{"formula": "Pd6GeSi2", "sg": "P-6", "case": "-1.5% biaxial strain in the (0001) plane", "xc": "DFT (PBEsol)", "energy relative to the unstrained cell [meV/atom]": 2.990, "mean in-plane stress, positive in tension [GPa]": -2.481}
{"formula": "trigonal In2GaP3", "sg": "P3m1", "case": "+1.5% equibiaxial strain in (0001)", "xc": "PET-OMat-S (machine-learned potential)", "energy relative to the unstrained cell [meV/atom]": 4.534, "mean in-plane stress, positive in tension [GPa]": 1.929}